PBEsol gives PdF2 (P42/mnm) (on the lattice of NiF2) (remark: doubtful: the cells may be in different spin or electronic states, so their differences needn't come from the stated change) a density of states N(E) averaged over approximately E_F ± 0.2 eV of 0.661 states/eV per atom. WC gives diamond-cubic tin a density of states N(E) averaged over approximately E_F ± 0.2 eV of 0.059 states/eV per atom.